Crystal & Case & Method & Remark & Nuclear quadrupole coupling constant C_Q of ¹⁷O [MHz] & Asymmetry ηQ of the quadrupole coupling tensor \\
\hline
low-density amorphous InGaZnO4 (5.24 g/cm³) & O atom (neighbours In at 2.12 Å (which has 4 O), In at 2.15 Å (5 O), Zn at 2.15 Å (4 O); 2.22 Å from the defect) at an O vacancy (charge +2; the missing O was bonded to 1 In, 1 Ga and 1 Zn; nearest metals In at 1.8 Å, Zn at 2.1 Å, Ga at 2.5 Å, Zn at 2.8 Å and Zn at 3.1 Å) & LAK on r²SCAN geometries & such values missed their lab check; a learned potential made the glass; includes a lasting rearrangement of the glass; the sign means little, as η is near 1 & -4.59 & 0.83 \\